Calculated properties

Compound & Symmetry & Case & Method & Result & lab value \\
\hline
14H-SiC & P3m1 & +1.6% biaxial strain in the (0001) plane & PBE+D3(BJ) & mean electron mass 0.45 m_e & unstrained SiC (α, P63mc): electron mass = 0.62 m_e (weighted average over directions) \\
zinc blende CuCl & F-43m & -1% uniaxial strain along [001] & HSE06 hybrid DFT & calculated band gap 2.43 eV & unstrained CuCl (zincblende, F-43m): band gap = 3.4 eV \\
CoSi2 & P-3m1 & - & DFT (PBE) & calculated band gap 0.00 eV & - \\
BiSb5Te9 & - & freestanding sheet, +2% uniaxial strain in its plane, at right angles to a shortest lattice vector, other dimensions held & HSE06@PBE & calculated smallest direct gap 1.236 eV & - \\
PbSi2 & C2/m & - & revPBE & calculated band gap 0.00 eV & - \\
B6Sb & R-3m & - & DFT-LDA & mean electron mass 0.22 m_e & - \\
Mn2HfCrO6 & Pmm2 & - & PBE+U & volume 13.1 Å³/atom & - \\
Li2Te & Fm-3m & at 4 GPa & GW (G₀W₀@PBE) & calculated band gap 3.42 eV & - \\